crystal & symmetry & system & functional & quadrupole coupling eQVzz/h of ⁶⁹Ga [MHz] & net spin on the atom (in its Voronoi cell) [electrons] \\
\hline
wurtzite GaN & P63mc & Fe on Ga's site next to a vacancy of N, charge +1, spin 5/2, about Cs symmetry, nucleus: Ga with 4 N at 1.94 to 1.95 Å, 3.2 Å from the atom with the most spin & PBEsol on HSE06 geometries & 4.55 & 0.019 \\